Computed values

| Compound | Case | Method | Remark | Result |
|---|---|---|---|---|
| methylated a-SiO₂ representing SiOCH, with surface densities of 2.8 nm⁻² for Si-CH₃ and 1.4 nm⁻² for OH | reaction WF6 → WF5* + F* (opening one of the surface's Si-O bonds), 1.45 nm² periodic slab, gas held at 10 Pa | transition-state theory on rev-vdW-DF2//r²SCAN+rVV10 | this method missed its lab check on sticking probabilities; one patch of a glass that a learned potential made; the product can fall back, so it assumes a further step that takes 1 s; the slab may have a lower form; with estimated vibrations | base-10 logarithm of the per-site net rate in s⁻¹ at 150 °C, assuming no competing reactions -16.9; base-10 logarithm of the per-site net rate in s⁻¹ at 250 °C, assuming no competing reactions -16.3; base-10 logarithm of the per-site net rate in s⁻¹ at 350 °C, assuming no competing reactions -15.8; base-10 logarithm of the per-site net rate in s⁻¹ at 450 °C, assuming no competing reactions -15.5 |
| clean TiN(100) surface | reaction [C4H9S]* + MoOCl4 → Cl* + [C4H9S]MoOCl3 at a full inhibitor layer of butanethiol (bound by BuSH → C4H9S* + ½ H2; 5.6 per nm²), 1.78 nm² periodic slab, gas held at 10 Pa | transition-state theory on rev-vdW-DF2//r²SCAN+rVV10 | not checked against measurements; from a constrained structure, not a true saddle; in the adsorbed product the ligand only bridges to the surface; its electronic state is in doubt; other bonds change too; the adsorbed precursor is ionized, so this holds only at about one per cell; the products lie above the transition state; the reference layer relaxed to a lower form; the top may be a constrained point on the way into the layer; with estimated vibrations | base-10 logarithm of the per-site net rate in s⁻¹ at 250 °C, assuming no competing reactions -15.0; base-10 logarithm of the per-site net rate in s⁻¹ at 400 °C, assuming no competing reactions -12.1; base-10 logarithm of the per-site net rate in s⁻¹ at 550 °C, assuming no competing reactions -10.2 |
| amorphous Si3N4 with 4.3 NH2 and 4.3 NH per nm², carrying the product of RuO4 → RuO4* (with new covalent bonds) | reaction RuO2(μ-O)2* + H2 → RuHO(OH)(μ-O)2*, 1.16 nm² periodic slab, gas held at 10 Pa | transition-state theory on rev-vdW-DF2//r²SCAN+rVV10 | not checked against measurements; a spin crossing wasn't calculated; its edge-sharing tetrahedra may be unusually reactive; its electronic state is in doubt; one patch of a glass that a learned potential made; the precursor's own reaction is doubtful; the product can fall back, so it assumes a further step that takes 1 s; the slab has a lower form; with estimated vibrations | base-10 logarithm of the per-site net rate in s⁻¹ at 150 °C, assuming no competing reactions -10.1; base-10 logarithm of the per-site net rate in s⁻¹ at 250 °C, assuming no competing reactions -10.2; base-10 logarithm of the per-site net rate in s⁻¹ at 350 °C, assuming no competing reactions -10.3; base-10 logarithm of the per-site net rate in s⁻¹ at 450 °C, assuming no competing reactions -10.4 |
| clean Ru(0001) | reaction Ru(dmbd)(CO)3 → C9H9O3Ru* + H* (by C-H scission; Ru(dmbd)(CO)3 = tricarbonyl(2,3-dimethylbutadiene)ruthenium) at a full inhibitor layer of butanal (bound by butanal → C4H7O* + ½ H2; 3.8 per nm²), less one molecule per cell,, 1.57 nm² periodic slab, gas held at 10 Pa | transition-state theory on r²SCAN+rVV10 | not checked against measurements; assumes that the H is carried off; with estimated vibrations | base-10 logarithm of the per-site net rate in s⁻¹ at 150 °C, assuming no competing reactions -2.7; base-10 logarithm of the per-site net rate in s⁻¹ at 250 °C, assuming no competing reactions -2.7; base-10 logarithm of the per-site net rate in s⁻¹ at 350 °C, assuming no competing reactions -2.7 |